r2SCAN predicts that O2TeU2 (No. 139) has a mean Bader basin volume (U) of 20.6 Å³, a mean Bader basin volume (O) of 12.3 Å³ and a mean Bader basin volume (Te) of 36.6 Å³.

r2SCAN+rVV10 gives BrI6Nb3Te (No. 156) a mean Bader basin volume (Nb) of 15.7 Å³, a mean Bader basin volume (Te) of 34.0 Å³, a mean Bader basin volume (I) of 39.0 Å³ and a mean Bader basin volume (Br) of 33.0 Å³.

r2SCAN+rVV10 gives Br6CsNaTc (No. 163) a mean Bader basin volume (Cs) of 39.6 Å³, a mean Bader basin volume (Na) of 9.3 Å³, a mean Bader basin volume (Tc) of 13.9 Å³ and a mean Bader basin volume (Br) of 39.7 Å³.

r2SCAN+rVV10 predicts that C10H8ClNO (No. 2) has a mean Bader basin volume (C) of 9.4 Å³, a mean Bader basin volume (H) of 5.6 Å³, a mean Bader basin volume (O) of 16.5 Å³, a mean Bader basin volume (N) of 14.1 Å³ and a mean Bader basin volume (Cl) of 28.8 Å³.

r2SCAN gives As3Cu2La2O (No. 11) a mean Bader basin volume (La) of 20.6 Å³, a mean Bader basin volume (Cu) of 13.6 Å³, a mean Bader basin volume (As) of 25.0 Å³ and a mean Bader basin volume (O) of 13.2 Å³.

r2SCAN gives Na2SSe (No. 187) a mean Bader basin volume (Na) of 9.7 Å³, a mean Bader basin volume (Se) of 39.6 Å³ and a mean Bader basin volume (S) of 35.5 Å³.

r2SCAN+U+rVV10 predicts that Br8CrCsPb2 (No. 2) has a mean Bader basin volume (Cs) of 38.7 Å³, a mean Bader basin volume (Pb) of 25.3 Å³, a mean Bader basin volume (Cr) of 10.1 Å³ and a mean Bader basin volume (Br) of 36.8 Å³.

r2SCAN gives La2MgP4Pd3 (No. 115) a mean Bader basin volume (La) of 21.3 Å³, a mean Bader basin volume (Mg) of 5.9 Å³, a mean Bader basin volume (Pd) of 18.4 Å³ and a mean Bader basin volume (P) of 20.7 Å³.

r2SCAN predicts that CCoZr3 (No. 63) has a mean Bader basin volume (Zr) of 15.4 Å³, a mean Bader basin volume (Co) of 22.9 Å³ and a mean Bader basin volume (C) of 14.8 Å³.

r2SCAN gives ZnZr3 (No. 223) a mean Bader basin volume (Zr) of 19.7 Å³ and a mean Bader basin volume (Zn) of 23.4 Å³.

r2SCAN+U predicts that Ba10F2MgMn6O24 (No. 1) has a mean Bader basin volume (Ba) of 24.9 Å³, a mean Bader basin volume (Mg) of 5.1 Å³, a mean Bader basin volume (Mn) of 8.4 Å³, a mean Bader basin volume (O) of 16.9 Å³ and a mean Bader basin volume (F) of 18.0 Å³.

r2SCAN gives Au2PdRhSr8 (No. 10) a mean Bader basin volume (Sr) of 29.3 Å³, a mean Bader basin volume (Rh) of 61.2 Å³, a mean Bader basin volume (Pd) of 57.5 Å³ and a mean Bader basin volume (Au) of 60.1 Å³.

r2SCAN gives C2STi4 (No. 63) a mean Bader basin volume (Ti) of 9.8 Å³, a mean Bader basin volume (C) of 13.6 Å³ and a mean Bader basin volume (S) of 19.8 Å³.

r2SCAN gives CaCu2Si2 (P4/nmm) a mean Bader basin volume (Ca) of 12.8 Å³, a mean Bader basin volume (Cu) of 15.4 Å³ and a mean Bader basin volume (Si) of 18.1 Å³.

r2SCAN+rVV10 predicts that C3H12N12O2 (No. 2) has a mean Bader basin volume (C) of 6.2 Å³, a mean Bader basin volume (H) of 3.8 Å³, a mean Bader basin volume (O) of 14.8 Å³ and a mean Bader basin volume (N) of 12.8 Å³.

r2SCAN+rVV10 gives CaK2S4Th (No. 10) a mean Bader basin volume (K) of 21.1 Å³, a mean Bader basin volume (Ca) of 13.6 Å³, a mean Bader basin volume (Th) of 21.0 Å³ and a mean Bader basin volume (S) of 35.0 Å³.